{"compound": "Al2Ni3Co2", "space_group": "#12", "method": "DFT-PBEsol", "bulk modulus [GPa]": 192}
{"compound": "MgRbCsI4", "space_group": "#107", "method": "r²SCAN+rVV10", "energy of mixing from Cs2MgI4 and Rb2MgI4 in the I4/mmm structure [meV/atom]": 1.465}
{"compound": "Pd8InAl2", "space_group": "C2/m", "system": "(100) surface, 19.3 Å film", "method": "DFT-PBEsol", "surface energy [J/m²]": 1.9}
{"compound": "Ga4Pd2RuCa", "space_group": "#166", "system": "Hf_Ca defect, 1 in 4", "method": "DFT-r2SCAN", "density of states within about 0.4 eV of the Fermi level [states/eV per atom]": 0.373}